Computed values

Q: What does PBEsol on HSE06 geometries give for a pair made of a Ti-on-Hf substitution and a Ba-on-Hf substitution (TiHf–BaHf) in monoclinic hafnium oxide (P2_1/c) (charge -1, spin 1/2, about C1 symmetry, nucleus: Ti with 6 O at 1.85 to 2.18 Å, part of the defect, 2.97 Å from the atom with the most spin) (remark: not checked against measurements; this charge is never the stable one)?
A: The e²qQ/h of ⁴⁷Ti is -27.9 MHz.

Q: What does r²SCAN give for diffusion of the pair of substitutional S and a vacancy on Si sites along the coincidence interface of tetragonal WSi2(110) with N-terminated TiN(111) (matched at 4:9 surface cells, rotated by 0.2°, TiN strained by 1.2% and 0.4%) (remark: this method missed its lab check; an idealized interface)?
A: The ΔE_m ([-111]) is 2.40 eV, the migration energy in the plane, orthogonal to [-111] is 2.40 eV, the lowest-direction migration energy relative to bulk is 1.13 eV and the migration barrier in the easiest direction minus the bulk's, plus the segregation energy is -0.59 eV.

Task: estimate the r²SCAN result for a Zn atom (bonded to 4 O; to 5 O without the defect; 3.75 Å from the defect) at interstitial H (charge -1; as a hydroxyl; nearest metals Zn at 2.2 Å, In at 2.4 Å, In at 2.5 Å, In at 2.7 Å and In at 3.1 Å) in amorphous InZnO_x (In/Zn = 5/1) (remark: not checked against measurements; a learned potential made the glass; the structure isn't a minimum in HSE06; it may ionize in a larger cell; metals trap two of the electrons, and in HSE06 such forms are almost never as stable as charge +1; includes a lasting rearrangement of the glass; without the cell's charged background, about 0.2 eV higher per unit of positive charge; with the core hole its sign may differ).
Answer: ΔE_B(Zn 1s, initial state) with respect to the pristine-film Zn average 0.01 eV and ΔE_B(Zn 1s, initial state) with respect to the same site in the defect-free cell 0.17 eV

Task: estimate the GGA-PBEsol result for N diffusion along the coincidence interface of Ru(0001) with O-terminated α-quartz SiO2(0001) (matched at 13:4 surface cells, rotated by 13.9°, SiO2 strained by -0.9% and -0.9%) (remark: the same calculation in r2SCAN missed its lab check; an idealized interface; some host atoms leave their sites in the lowest form).
Answer: Q along [2-1-10] (formation + migration) 2.20 eV, Q along [01-10] (formation + migration) 2.20 eV, change in diffusion activation energy from bulk to boundary (direction of lowest activation energy) 1.14 eV and E_a,gb(min) − E_a,bulk + ΔE_seg -0.82 eV

Task: estimate the r2SCAN+rVV10 on r2SCAN geometries result for an extra Co atom in amorphous SrTiO3 (charge +1, Fermi level at mid-gap, mean over cells' lowest sites) (remark: not checked against measurements; a learned potential made the glass).
Answer: incorporation energy with respect to bulk Co 0.46 eV and solution energy (atomic Co reference) -4.43 eV

Task: estimate the LAK on r2SCAN geometries result for an O atom (neighbours Ga at 1.89 Å (which has 4 O), Ga at 2.15 Å (5 O), In at 2.22 Å (5 O), In at 2.38 Å (4 O); 2.68 Å from the defect) at interstitial H (charge -1; as H on metal; nearest metals Ga at 1.7 Å, In at 1.8 Å, Ga at 2.7 Å, In at 3.1 Å and Ga at 3.3 Å) in amorphous In-Ga oxide (In:Ga = 1:1) (remark: such values missed their lab check; a learned potential made the glass; usually not the lowest form at this charge; includes a lasting rearrangement of the glass).
Answer: ¹⁷O quadrupole coupling constant (C_Q) 2.64 MHz and EFG asymmetry parameter η 0.46

Q: What does LAK on r2SCAN geometries give for an O atom (bonded to 3 In; 2.92 Å from the defect) at interstitial H (charge -1; as a hydroxyl; nearest metals Zn at 2.4 Å, In at 2.5 Å, Zn at 2.6 Å, In at 2.8 Å and In at 3.1 Å) in amorphous InZnO_x (In/Zn = 2/1) (remark: such values missed their lab check; a learned potential made the glass; metals trap two of the electrons, and in HSE06 such forms are almost never as stable as charge +1; includes a lasting rearrangement of the glass; the sign means little, as η is near 1)?
A: The ¹⁷O quadrupole coupling constant (C_Q) is 3.29 MHz.

Q: What does HSE give for a pair made of a N-on-O substitution and a Ge-on-Si substitution (NO–GeSi) in low quartz (silica) (in its lowest form at each charge) (remark: its two charges lie on unlike sites or axes; not checked against measurements)?
A: The (1+/0) level relative to the valence band maximum is 1.17 eV, the shift per unit pressure of the (+1/0) defect level measured from the valence band edge, E_T − E_V is 1 meV/GPa and the rate of change with pressure of E_C − E_T for the (+1/0) level is 104 meV/GPa.

Q: What does LDA on r2SCAN+rVV10 geometries give for a free-standing (0001) film of 6 cation layers cut from hexagonal (P-3m1) La2O3 (indexed on a 3.9 × 3.9 × 6.1 Å cell, 2×2 cell, bare, doped with 2 Sr for La and 1 O vacancy per 53 Å² cell, dopants in the middle layers) (remark: not checked against measurements)?
A: The solution energy (taking up rock-salt SrO and giving off hexagonal La2O3) is 0.666 eV per Sr and the doping-induced change in vacuum-level offset (absolute value) is 0.19 eV.

Q: What does RPBE give for a Si dangling bond with back-bonds to two Si and one Ge near the interface between SiO2 and Si0.5Ge0.5(001) pseudomorphic to Si (0.8 Å into the Si0.5Ge0.5 from interface 2, total charge 0, reaction: Si• + HF → Si-F + H) (remark: one path at one site in one model; not checked against measurements)?
A: The ΔE(∞), reactants and products each at infinite separation is 0.73 eV.

Task: estimate the B2GP-PLYP-D3(BJ)//ωB97X-D3(BJ) result for the gas-phase ion-pair formation e⁻ + Ti(NH2)(NMe2)2 → Ti(NH2)(NMe2)⁻ + NMe2⁺ (rearranged) + e⁻ (remark: not checked against measurements; spin-contaminated).
Answer: thermochemical threshold E_th(0 K) 9.16 eV

Task: estimate the LAK on r2SCAN geometries result for cubic BN (F-43m) with S on 6.25% of the N sites (5.3×10²¹ cm⁻³) (periodic array of neutral dopants, at the undoped r2SCAN lattice, no spin-orbit coupling) (remark: not checked against measurements).
Answer: Fermi velocity relative to that of the undoped band, corrected for supercell zone folding 0.93, retained spectral weight (unfolded band, Fermi surface) 90 %, site-projected band weight on S (Fermi surface) 14 % and band weight on replaced host atom (undoped, at FS) 2.0 %

Task: estimate the transition-state theory on r2SCAN+rVV10 result for the reaction O-In(acac)2* + H2O → O-In(OH)(acac)* + Hacac (co-reactant's ligand exchange; following O-H* + In(acac)3 → O-In(acac)2* + Hacac; the grafted In is bonded to one O and two OH of the surface) on hydroxylated beta-Ga2O3 (010) surface with 5.8 terminal and 5.8 bridging OH groups per square nanometre (1.37 nm² cell) (remark: this method missed its lab check on barriers; a higher saddle may lie on the way; a lower path may exist; the barrier may be largely the molecule's release from another site; the reference surface relaxed to a lower form).
Answer: log10 of the rate constant in s⁻¹ from the adsorbed state at 400 °C 1.1

Q: What does CCSD(T)//ωB97X-D3(BJ) give for the gas-phase reaction AlH(CH3)2 + HN(CH3)2 → AlH(N(CH3)2)(CH3) + CH4?
A: The enthalpy change from reactants to products at 298 K is -105.1 kJ mol⁻¹.

Q: What does PBEsol on HSE06 geometries give for a pair made of a Si-on-Ga substitution and a Si-on-Ga substitution (SiGa–SiGa) in 3C-gallium phosphide (charge +1, spin 1/2, about C2v symmetry, nucleus: P with 2 Si at 2.30 to 2.31 Å and 2 Ga at 2.42 Å, 2.3 Å from the atom with the most spin)?
A: The integrated spin magnetization in the atom's Voronoi volume is 0.108 electrons.

Task: estimate the HSE result for an interface-adjacent H interstitial in the Al2SiO5/GaN(0001) heterostructure (2.4 Å into the GaN from interface 2, the N face, (000-1), of GaN against Al2SiO5, bonded to 1 Ga + 1 N at charge +1, bonded to 2 Ga at charge -1) (remark: one site in one model; this method missed its lab check).
Answer: Fermi contact coupling of 1H at the atom carrying the most spin, charge state 0 1143.0 MHz

Task: estimate the PBEsol on rescaled r2SCAN geometries result for cleavage through a sheet of Zn on Rh sites in the (111) plane of Rh (Fm-3m) (4.0 Zn per nm² or 1 per 4 primitive cells of the plane, neutral cell, cut between atomic planes 2.19 Å apart) (remark: not checked against measurements; may be of another magnetic state).
Answer: change in rigid work of separation per Zn atom relative to the pure crystal -0.42 eV, maximum traction under rigid separation (estimated at the r2SCAN peak-traction opening) 35.2 GPa and relative change in cohesive strength vs. the pure crystal (estimated at the r2SCAN peak-stress separation) -6.9 %

Q: What does r2SCAN+rVV10 give for the reaction CH3* + H* → CH4(g) (recombinative desorption) at the two atoms of the upper terrace's last dimer (Si-CH3 and Si-H) on otherwise clean Si(001)-(2×1) with rebonded SB step edges (4.73 nm² cell) (remark: other bonds change too; the steps were kept buckled, though a level form with spins is lower in some methods)?
A: The ZPE contribution to the reaction energy, taken to the separated products is 0.00 eV.

Task: estimate the r²SCAN result for a Mo-on-Ba substitution (MoBa) in rhombohedral barium titanate (remark: this charge state isn't settled).
Answer: Bader charge on Mo for defect charge state q = +4 2.76 e, Bader charge on Mo for defect charge state q = +3 2.43 e, Bader charge on Mo for defect charge state q = +2 2.16 e, Bader charge on Mo for defect charge state q = +1 1.87 e and Bader charge on Mo for defect charge state q = -2 1.36 e

Q: What does transition-state theory on r2SCAN+rVV10 give for the etch step (*NH)2(*O)SiF + HCl(g) → (*NH)2SiClF + *OH (HCl breaking the Si-O back bond) on non-crystalline Si2N2O with functional groups at areal densities of 1.7 nm⁻² (NH2), 3.4 nm⁻² (OH) and 3.4 nm⁻² (NH) (at the Si that starts bonded to F at 1.59, O at 1.64, N at 1.69 and N at 1.71 Å, whose 1.64 Å bond breaks, 1.18 nm² cell) (remark: this method missed its lab check on barriers; a higher saddle may lie on the way; a proton is already shared or passed in the adsorbed state; its edge-sharing tetrahedra may be unusually reactive; one patch of a glass that a learned potential made; one site of one small amorphous model; the surface is metastable, as it has a lower form)?
A: The log10 of the rate constant in s⁻¹ for reaction from the adsorbed state at 25 °C is -19.3, the log10 of the rate constant in s⁻¹ for reaction from the adsorbed state at 250 °C is -5.4 and the log10 of the rate constant in s⁻¹ for reaction from the adsorbed state at 600 °C is 2.1.

Q: What does LDA on PBEsol geometries give for random substitution of molybdenum by arsenic in molybdenum (Im-3m) (3.0 per 100 lattice sites)?
A: The N(E_F) is 0.59 states/(eV atom).

Q: What does PBEsol on rescaled r2SCAN geometries give for an unsupported (112) film with a thickness of 0.61 nm, made of diplatinum silicide (I4/mmm) (3 atomic layers)?
A: The N(E_F) is 0.226 states/(eV atom).

Task: estimate the PBE0-D3(BJ)//ωB97X-D3(BJ) result for the gas-phase dissociative ionization e⁻ + AsCl2(hmds) → AsCl(hmds)⁺ + Cl + 2 e⁻ (hmds: bis(trimethylsilyl)amido) (remark: not checked against measurements).
Answer: thermochemical threshold E_th(0 K) 9.94 eV

Q: What does HISS give for V_O–F complex near the a-HfO2/a-InGaZn4O7 interface (0.2 Å into the amorphous HfO2 from interface 1) (remark: one site in one model; the defect moves or rebonds away from this site; a lower structure may be missing; its depth differs with its charge; not checked against measurements)?
A: The binding energy of F relative to a free F atom (positive if bound), Fermi level at the VBM of amorphous InGaZn4O7 is 1.10 eV, the F binding energy with E_F at midgap of a-InGaZn4O7 (free-atom reference, positive = bound) is 2.80 eV and the F binding energy with E_F at the conduction band edge of a-InGaZn4O7 (free-atom reference, positive = bound) is 4.50 eV.